Computed values

Crystal  Space group  System  Functional  Remark  Result
TiIrCu  #63  -  PBEsol  -  volume 14 Å³/atom
YZrSn  #129  -  WC  -  N(E) within ~0.2 eV of E_F 0.834 states/eV per atom
ZrNi2P2  #164  -  r²SCAN  -  volume 14 Å³/atom
In7Sb2  #162  -  vdW-DF-cx  doubtful  N(E) within ~0.2 eV of E_F 0.477 states/eV per atom
Si2Sb2TeSe5  P1  at 1 GPa  rVV10  without LO-TO splitting  highest phonon wavenumber at q = 0 (without LO–TO splitting) 505 cm-1
Sr2Mg3AsP7  Cm  -  PBEsol  -  directional harmonic mean hole mass ⟨1/m_h*⟩⁻¹ 0.553 m0; Hill shear modulus 35.18 GPa; aggregate Young's modulus Y (VRH) 87.61 GPa; largest normal-mode wavenumber at the simulation cell's Brillouin-zone center 484.2 cm-1; excess enthalpy over a mechanical mixture of Cm Sr5AsP7 and Cm Mg5AsP7 11.56 meV per atom; ν_H 0.245
AsSeCl  C2/m  at 2 GPa  DD-PBE0  -  calculated direct band gap 1.849 eV
Hg3MgZn3Se7  #1  -  PBEsol  -  formation energy -0.5 eV atom⁻¹
anti-ReO3-type Na3N  -  -  LDA  without LO-TO splitting  highest phonon wavenumber at q = 0 (without LO–TO splitting) 408 cm-1
HfPtSSe3  #6  -  HSE06+D3(BJ)  -  calculated band gap 0.6 eV
Hg2Zn3S2Se3  R3m  -  PBEsol  -  formation energy -0.5 eV atom⁻¹
TlPN2  Fd-3m  -  r²SCAN  -  lowest Γ-point phonon frequency excluding acoustic modes (imaginary reported as negative) -180.7 cm-1